Task: estimate the HSE06 result for substitutional vanadium on the Li site in ferroelectric lithium metaniobate (space group R3c).
Answer: distance from the V atom to its nearest neighbour, O (charge +1) 2.10 Å, displacement of the V atom from the lattice site (charge +1) 0.19 Å, distance from the V atom to its nearest neighbour, O (charge -1) 2.09 Å, displacement of the V atom from the lattice site (charge -1) 0.25 Å, distance from the V atom to its nearest neighbour, O (charge -2) 2.08 Å and displacement of the V atom from the lattice site (charge -2) 0.30 Å